r²SCAN gives Zn7Ga2 (P-31m) an atomic volume of 15.1 Å^3/atom.
r²SCAN gives Ni2YbGe (P63/mmc) an atomic volume of 16.4 Å^3/atom.
r²SCAN gives Sc2TiSnN (P4/mmm) an atomic volume of 16.8 Å^3/atom.
r²SCAN predicts that Bi2Ca2BaO7 (I4/mmm) has an atomic volume of 16.0 Å^3/atom.
r2SCAN+U predicts that AgCu(SO4)2 (R-3) has an atomic volume of 11.4 Å^3/atom.
r2SCAN+rVV10 predicts that SbPoCl (P3m1) has an atomic volume of 31.6 Å^3/atom.
r²SCAN gives AgSc3C (Imma) an atomic volume of 18.2 Å^3/atom.
r²SCAN predicts that Pd3ZrGe2 (Pmc21) has an atomic volume of 16.5 Å^3/atom.
r²SCAN gives Cu2Ag3Se4 (P-1) an atomic volume of 21.9 Å^3/atom.
r²SCAN gives PtScP (P-6m2) an atomic volume of 17.0 Å^3/atom.
r2SCAN+U gives CdFeTiP3O12 (R3c) an atomic volume of 12.7 Å^3/atom.
r²SCAN predicts that Hf8C3N4 (C2/m) has an atomic volume of 12.7 Å^3/atom.
r2SCAN+U gives Ac2MnIrO8 (P-1) an atomic volume of 14.7 Å^3/atom.
r²SCAN predicts that La3Au4Ga7 (C2/m) has an atomic volume of 20.8 Å^3/atom.
r²SCAN gives CoCr3Hf2 (C2/m) an atomic volume of 15.2 Å^3/atom.
r²SCAN gives CoNa6Se4 (P63mc) an atomic volume of 24.1 Å^3/atom.
r²SCAN gives CmMnPO (P4/nmm) an atomic volume of 16.9 Å^3/atom.
r2SCAN+rVV10 gives Na3Y2USe6 (C2/m) an atomic volume of 25.7 Å^3/atom.
r²SCAN predicts that Cr2Ru (Fd-3m) has an atomic volume of 12.1 Å^3/atom.
r²SCAN gives PbNiSc (P-62m) an atomic volume of 18.5 Å^3/atom.
r2SCAN+U gives UGa2BaI8 (P2/m) an atomic volume of 47.1 Å^3/atom.
r²SCAN predicts that Ti6GeC3 (P21/m) has an atomic volume of 13.1 Å^3/atom.
r²SCAN predicts that MnZn3S4 (Pmn21) has an atomic volume of 20.9 Å^3/atom.
r2SCAN+rVV10 gives Cs3PaTe8 (I-42m) an atomic volume of 44.0 Å^3/atom.